DFT results

Crystal  Space group  System  Theory  Remark  Result
CaScRh2  P4/mmm  on the lattice of CaYRh2  LDA (VWN)+SOC  doubtful  density of states within about 0.2 eV of the Fermi energy 0.469 states/eV per atom; mean Fermi speed 5.339 10⁵ m/s
CaCo2Si2  I4/mmm  +2.4% biaxial strain in the (001) plane  r²SCAN  -  density of states within about 0.2 eV of the Fermi energy 0.446 states/eV per atom; strain energy per atom 14.35 meV atom⁻¹; mean in-plane stress σ∥ (positive = tensile) 6.244 GPa
Ti3C2  P-3m1  -  PBEsol  -  density of states within about 0.2 eV of the Fermi energy 0.625 states/eV per atom; polarization-averaged intraband plasma energy 3.110 eV; in-plane Drude plasma frequency 3.423 eV; intraband plasma frequency ωp (E ∥ c) 2.363 eV; directionally averaged resistivity–mean free path product 15.94 10⁻¹⁶ Ω m²; resistivity–mean free path product in the basal plane 13.01 10⁻¹⁶ Ω m²
tetragonal Ga2PN  P4/mmm  ε_biax = -1.2% in the (001) plane  r²SCAN  -  density of states within about 0.2 eV of the Fermi energy 0.369 states/eV per atom; mean Fermi speed 5.550 10⁵ m/s; strain energy per atom 3.550 meV atom⁻¹; mean in-plane stress σ∥ (positive = tensile) -3.597 GPa
orthorhombic Cd3Cu  Pmm2  -  LDA  -  density of states within about 0.2 eV of the Fermi energy 0.231 states/eV per atom; mean Fermi speed 13.11 10⁵ m/s; polarization-averaged intraband plasma energy 8.148 eV; directionally averaged resistivity–mean free path product 10.48 10⁻¹⁶ Ω m²
tetragonal PtAg8  I4/mmm  -  LDA+SOC  -  density of states within about 0.2 eV of the Fermi energy 0.271 states/eV per atom
Sr2PdGe  Amm2  -  LDA+SOC  -  density of states within about 0.2 eV of the Fermi energy 0.588 states/eV per atom; mean Fermi speed 3.582 10⁵ m/s
RuAl3  Pm-3n  -  r²SCAN  -  density of states within about 0.2 eV of the Fermi energy 0.348 states/eV per atom; VRH shear modulus G 93.70 GPa; VRH Young's modulus 234.6 GPa; elastic tensor component C11 336.2 GPa; elastic tensor component C12 68.41 GPa; elastic tensor component C44 73.54 GPa
cubic Mo3In  Pm-3n  -  LDA  -  density of states within about 0.2 eV of the Fermi energy 0.513 states/eV per atom
cubic IrRhCdGa  F-43m  -  rSCAN  -  density of states within about 0.2 eV of the Fermi energy 0.295 states/eV per atom; mean Fermi speed 7.728 10⁵ m/s
orthorhombic TiZr3Ga2  Fmm2  -  r²SCAN  -  density of states within about 0.2 eV of the Fermi energy 0.929 states/eV per atom; polarization-averaged intraband plasma energy 3.419 eV; directionally averaged resistivity–mean free path product 14.59 10⁻¹⁶ Ω m²
W2N  P63/mmc  +0.8% biaxial strain in the (0001) plane  MS2  -  density of states within about 0.2 eV of the Fermi energy 0.638 states/eV per atom